Simulation summary

* Al4 As3 Ga2 Sb3 (Pmm2): DFT-PBEsol lowest optical phonon frequency at Γ (imaginary shown as negative) 43.94 cm-1